Simulation summary

F at the Σ9 (221)[1-10] symmetric tilt grain boundary in bcc Mo, most stable site, one solute atom per 0.89 nm² / r²SCAN / nearest Mo neighbor distance of the F solute 2.19 Å / Bader charge of solute F -0.81 e / F solute Voronoi volume 13.7 Å^3